[TASK] Si interstitial near the SiO2/Si3N4 interface, position 6.6 Å into a-Si3N4 from interface 2, 4 N nearest neighbours at charge +4, 1 H + 2 N + 1 Si nearest neighbours at charge -2 (remark: one site in one model; one charge is only metastable; the glass itself may hold the carrier; its rebonding leaves an atom further out short of a bond; the defect moves or rebonds away from this site; not converged with the cell's size; the same calculation in HSE06 missed its lab check): +3/+2 trap level above the valence band edge of amorphous Si3N4 = -0.31 eV